First-principles data

Within DFT-PBEsol, the Σ33 [1$\bar{1}$0](441) symmetric tilt boundary in RuAl (CsCl structure) (remark: not checked against measurements; may not be converged) is found to have a work of separation per unit area of 3.67 J/m².
Within ωB97M-V//ωB97X-D3(BJ), the gas-phase dissociation GaH3(AsH3)⁺ → GaH3⁺ (as loosely held pieces) + AsH3 (remark: not checked against measurements) is found to have a dissociation energy D_0 of 1.36 eV.
(cyclopentadienyl)trimethoxohafnium adsorbed on a full inhibitor layer of (dimethylamino)trimethylsilane (bound by SiMe3(NMe2) + H* → SiC3H9* + C2H7N; 2.8 per nm²), less one molecule per cell, on a-SiO$_2$ with an OH site density of 4.1 sites/nm² (1.45 nm² supercell) was studied in transition-state theory on r2SCAN+rVV10 (remark: not checked against measurements; one patch of a glass that a learned potential made; the slab has a lower form; with estimated vibrations), where its k$_B$ T² d ln k$_{des}$/dT for molecular desorption at 250 °C equals 0.64 eV, its log10 of the prefactor of molecular desorption in s⁻¹ at 250 °C equals 18.3, its log10 of the molecular desorption rate constant in s⁻¹ at 150 °C equals 10.7 and its log10 of the molecular desorption rate constant in s⁻¹ at 250 °C equals 12.2.
Within ωB97X-D3(BJ), gaseous TaCl2I⁻ (quartet, anion of: dichloroiodotantalum) is found to have a charge on the Ta atom from Hirshfeld population analysis (HPA) of 0.04 e, a Hirshfeld (stockholder) charge of each Cl atom of -0.34 e, a charge on the I atom from Hirshfeld population analysis (HPA) of -0.36 e, a Hirshfeld spin population on the Ta atom of 2.65, a Hirshfeld spin population on each Cl atom of 0.11 and a Hirshfeld spin population on the I atom of 0.14.
The step (edge ∥ [011]) on the (100) surface (Al termination) of cubic NiAl (Pm$\bar{3}$m) (unreconstructed, one layer high, from the vicinal (6 -1 1) surface with terraces 12.2 Å wide, third lowest-energy edge termination in PBEsol at midway chemical potentials, whose least coordinated atom is Al with 4 neighbours, with 1 more Al atom per period than the crystal and its terraces would have, for the Al atom with 8 neighbours within 2.98 Å) was studied in DFT-PBEsol, where its displacement Δz from the ideal bulk site along the outward normal of the vicinal surface equals -0.11 angstrom and its mean bond strain with respect to the bulk crystal equals -0.3 %.
GaN:Dy (33.3 cat%), layered hexagonal structure with the layers fixed flat (zero pressure, one Ga$_{32}$Dy$_{16}$N$_{48}$ SQS) was studied in DFT-PBEsol (remark: not checked against measurements), where its energy above the wurtzite phase equals 238.6 meV per formula unit.
Within HSE06 on r2SCAN geometries (VASP), N_C at the (4,4) quadruple Shockley stacking fault (4SSF) on (0001) in hexagonal SiC (P6$_3$mc) (4H host, Zhdanov sequence running toward the Si-terminated surface, +1 charge state, energy zero at its bulk hexagonal site on the polar SF's lower-energy side) (remark: not checked against measurements; uncertain by about 0.01 eV from the potential step across the fault) is found to have a segregation energy in a hexagonally stacked layer 0.9 Å from the fault centre towards the cation face of 0.125 eV, a relative defect energy ΔE at a cubic (k) site 1.6 Å from the fault mid-plane towards the anion-polar face of 0.176 eV and a relative defect energy ΔE at a cubic (k) site 4.1 Å from the fault mid-plane towards the anion-polar face of 0.090 eV.
One Ne atom in C$_{96}$H$_{54}$ model of a-C:H at 36 at% H (energetically preferred site in one glass model, centered 2.42 Å from the nearest atom of the unperturbed network, closest approach Ne–H at 2.48 Å) was studied in r2SCAN on r2SCAN+rVV10 geometries (remark: not checked against measurements; the glass is a bond-switching model), where its incorporation energy E$_{inc}$ (free-gas reference, negative means bound) equals -0.03 eV.
Within RPBE on r2SCAN geometries, In substituting for Re at the I2 intrinsic stacking fault on (0001) in hexagonal Re (P6$_3$/mmc) (remark: not checked against measurements; the reference site may not be converged) is found to have a segregation energy at the site closest to the fault plane (negative = bound) of -0.101 eV and a segregation energy at the lowest-energy site near the fault (negative = bound) of -0.092 eV.
Within ωB97M-V//ωB97X-D3(BJ), the gas-phase dissociative ionization e⁻ + Zr(NH2)(NMe2)2 → Zr(NMe2)2⁺ + NH2 + 2 e⁻ (remark: not checked against measurements) is found to have a thermochemical reaction threshold ΔE(0 K) of 9.92 eV.
Within r2SCAN+rVV10, Y-doped ferroelectric ZrO$_2$ (Pca21, 12.5% cation substitution, 3.12% of O sites vacant for charge compensation) with dopants filling adjacent (001) cation planes one after another (σ = 0, Zr$_{28}$Y$_4$O$_{62}$ simulation cell, monodomain, direction 1 = longest axis, direction 3 = +P defined from the fluorite structure) (remark: the polar phase is strongly distorted; functionals disagree widely) is found to have a frozen-ion piezoelectric constant e33 of 0.44 C/m2 and a piezoelectric tensor component e33, internal-displacement contribution of 0.38 C/m2.
Within PBEsol ΔSCF on r2SCAN+rVV10 geometries, an N atom (in C11H24N3Zr, which has no bond to the surface; bonded to H, 2 C and Zr) of reacted ZrCp(NMe2)3 (turned into C11H24N3Zr (with H from the slab, with no bond to the surface)) on H-covered Ru(0001) (θ = 1 ML, fcc sites) (θ = 0.99 nm⁻²) (remark: not checked against measurements; other products may be lower; the hole is probably overscreened in this small cell; a charge-transfer final state, so the main line may lie higher) is found to have a N 1s binding energy shift relative to N bonded to 2 C and Zr in gas-phase CpZr(NMe2)3, with the work function of the adsorbate-free surface added of 2.57 eV.